First-principles data

Crystal; Space group; Method; Remark; Magnetic moment per atom [μB per atom]
Sc₃Mg₂Zr; P4/mmm, no. 123; DFT-r2SCAN; -; 0.00
Si₇C; P4̄3m, no. 215; DFT-HSE06; -; 0.00
Nb₄SiTe₄; Pbam, no. 55; DFT-PBEsol; -; 0.00
B1 radium sulfide; -; r²SCAN+rVV10; -; 0.00
MgTc; P4/nmm, no. 129; r²SCAN+rVV10; -; 0.00
Ho6BeS5; C2/m; DFT-r2SCAN; 4f moments left out; 0.00
MnVS3; R-3; DFT-r2SCAN; -; 1.20
Ho₂Cu₄As₅; I4/mmm, no. 139; r²SCAN+rVV10; 4f moments left out; 0.00
monoclinic lead selenate; -; DFT-r2SCAN; -; 0.00
SiSeS; Ima2, no. 46; r²SCAN+rVV10; -; 0.00
lithium borocarbide (LiBC); P6₃/mmc, no. 194; r²SCAN+rVV10; -; 0.00
CsPrCdTe₃; Cmcm, no. 63; r²SCAN+rVV10; 4f moments left out; 0.00
BaBi₂O₆; P3̄1m, no. 162; DFT-HSE06; -; 0.00
La₂O; R3̄m, no. 166; rev-vdW-DF2; the magnetic order is undecided; 0.00
molybdenum dioxide (MoO₂); Pnma, no. 62; DFT-HSE06; -; 0.00
NaNbO₂; P6₃/mmc, no. 194; DFT-r2SCAN; -; 0.00